Simulation summary

t-PbTiO₃ with V_O at the 180° DW on (100), film lattice parameters a and b pinned to SrTiO₃, defect charge +2, on site (0.5, 0.5, 0) of the non-polar prototype cell, one defect in every 145 Å² of wall plane, wall held planar throughout its motion by LDA on r²SCAN+rVV10 geometries (remark: not checked against measurements; may not be converged with the cell's length) -> domain-wall propagation barrier in the absence of the defect, at equal wall area 0.849 eV
α-quartz SiO₂, Siᵢ, charge +3, spin 1/2, about C1 symmetry, nucleus: O with 3 Si at 1.71 to 1.77 Å, 1.77 Å from the atom with the most spin by HSE06 (remark: this charge is never the stable one) -> p contribution to the site's PAW-sphere spin magnetisation 0.045 electrons
amorphous InGaZnO4, reaction Ga-O + H2 → Ga-H + H-O of one molecule with one Ga-O bond, at one 1.89 Å bond picked for a low transition state, with the attacked Ga bonded to 5 O, and the leaving O to 2 Ga and 1 Zn at angles of 96° and 149° to the bond, with the molecule beside it, before it reacts by r²SCAN+rVV10 (remark: a learned potential made the glass; other bonds change too) -> net Bader charge of the gallium atom under attack 1.93 e, Bader charge on the leaving O atom -1.25 e, q_Bader(attacking H of the molecule) -0.05 e, net atomic charge of the transferred H from Bader analysis 0.01 e
gas-phase dissociative ionization e⁻ + CrO2HEt → CrO2H + C2H5⁺ + 2 e⁻ by ωB97M-V//ωB97X-D3(BJ) (remark: not checked against measurements; unsure, as CCSD(T) disagrees; the double hybrid and the other functionals disagree) -> thermochemical reaction threshold ΔE(0 K) 10.20 eV
InGaZnO4 (R3m) with Nb on 25% of the Ga sites (3.1×10²¹ cm⁻³), crystal with Ga and Zn in separate layers, periodic array of neutral dopants, at the undoped r2SCAN lattice, site symmetry m, no spin-orbit coupling by HSE06 on r²SCAN geometries (remark: not checked against measurements; another form is close in energy, and other methods may prefer it) -> mean energy of the minority-spin Nb d level in the conduction band (above the valence band edge) 6.02 eV, bottom of the minority-spin Nb d level in the conduction band (above the valence band edge) 5.31 eV, top of the minority-spin Nb d level in the conduction band (above the valence band edge) 6.61 eV, fractional occupation of the conduction-band Nb d level in the minority spin channel 0.0 %, share on Nb of the minority-spin Nb d level in the conduction band 65 %
NiAl [Pm-3m], Ge on Ni's site at the antiphase boundary on (110), with a shift of 1/2[1-11], after sliding sideways from the ideal structure by r²SCAN (remark: not checked against measurements) -> segregation energy at the site closest to the fault plane (negative = bound) -0.715 eV
amorphous In-Ga-Zn oxide (In:Ga:Zn = 1:3:2), O atom (bonded to 1 In, 2 Ga and 1 Zn; 3.75 Å from the defect) at an O vacancy holding one H (charge -1; as H on metal; the missing O was bonded to 2 In, 1 Ga and 1 Zn; nearest metals In at 2.0 Å, In at 2.2 Å, Ga at 2.2 Å, Zn at 2.3 Å and Ga at 3.5 Å) by r²SCAN (remark: such values missed their lab check; a learned potential made the glass; metals trap two of the electrons, and in HSE06 such forms are almost never as stable as charge +1) -> nuclear quadrupole coupling constant C_Q of ¹⁷O -2.43 MHz, quadrupolar asymmetry 0.70
gaseous TaF5(OH2) by PBE0-D3(BJ) -> d_min(Ta-F), central atom to ligand 1.839 Å, max. Ta-F bond length (central atom to ligand) 1.877 Å, Ta-O bond length (central atom to ligand) 2.267 Å, central Ta atomic charge from intrinsic atomic orbitals 2.22 e, Bader partial charge on the Ta centre 3.28 e
NH₂/NH-terminated amorphous Si₃N₄ (4.3 NH₂/nm², 4.3 NH/nm²), reaction N-H* + SiMe3(NEt2) → N-SiMe3* + HNEt2 (SiMe3(NEt2) = (diethylamino)trimethylsilane), 1.16 nm² supercell by optB88-vdW//r²SCAN+rVV10 (remark: r2SCAN+rVV10 missed its lab check on barriers; its edge-sharing tetrahedra may be unusually reactive; one patch of a glass that a learned potential made; the slab has a lower form) -> transition-state energy relative to the adsorbed state 1.48 eV, apparent activation energy relative to the separated reactants 0.49 eV
H₃PO₄ attack on a Ge(OH)₃-OSiH₃ cluster representing oxidized SiGe with Ge–O bond rupture in aqueous medium, 3 added explicit waters, c(etchant) = 1 mol/L, along the associative path by PBE0-D3(BJ)/SMD//B3LYP-D4 (remark: this method missed its lab check; in ωB97M-V/SMD it lies below a neighboring minimum, so is no barrier from that side) -> G_rel of the 3rd TS (Ge-O bond-breaking step, T = 25 °C, zero at isolated reactants) 34.8 kJ mol⁻¹
the reaction CH3NH2* → CH2NH2* + H* on Al-terminated Al3Ta(110) by r²SCAN+rVV10//rev-vdW-DF2 (remark: not checked against measurements) -> energy change of the surface reaction, each species adsorbed on its own 0.48 eV
baddeleyite-type HfO₂, S_O, O site with Hf coordination number 3 and average bond distance 2.08 Å, supercell moment 0 μB for charge 0, 1 μB for charge -1 by HISS (remark: the host also self-traps holes; such values missed their lab check) -> full width at half maximum of the emission band at 0 K for hole capture at charge -1 0.53 eV
the reaction MoO2Br2* → MoOBr2* + O* on Mo(110) precovered with 7.1 CH3 per nm², 1.12 nm² cell by rev-vdW-DF2 -> length of the breaking Mo-O bond in the transition state 3.25 Å, ν‡ (magnitude of the imaginary frequency, fixed slab) 69 cm⁻¹, q_Bader(ads) at the TS -2.15 e, ΔZPE‡ (forward) -0.02 eV
NH3 adsorbed on Si-terminated C49-TiSi2(021) (axes a < c < b) by r²SCAN+rVV10//rev-vdW-DF2 (remark: the same calculation in rev-vdW-DF2 missed its lab check on binding energies) -> adsorption free energy in the harmonic approximation at 200 °C and 10 Pa 0.39 eV, adsorption free energy in the harmonic approximation at 300 °C and 10 Pa 0.62 eV, adsorption free energy in the harmonic approximation at 400 °C and 10 Pa 0.85 eV
2H-WSe2 [P63/mmc], Co on W's site by r²SCAN+rVV10 with HSE06 band edges (remark: less sure for a partly filled d or f shell; this method missed its lab check) -> (+1/0) defect level above the top of the valence band 0.12 eV, (+1/0) defect level below the bottom of the conduction band 1.38 eV, (0/-1) defect level above the top of the valence band 0.79 eV, (0/-1) defect level below the bottom of the conduction band 0.71 eV, (-1/-2) defect level above the top of the valence band 1.07 eV, (-1/-2) defect level below the bottom of the conduction band 0.43 eV
niobium osmium telluride (NbOsTe₄) [Pmn2₁, orthorhombic], crystal structure from r²SCAN, cell edges a, b, c in order of increasing length by r²SCAN + SOC (remark: without dispersion, so weakly bound layers or chains may lie too far apart) -> Fermi velocity averaged over the Fermi surface 2.73 ×10⁵ m/s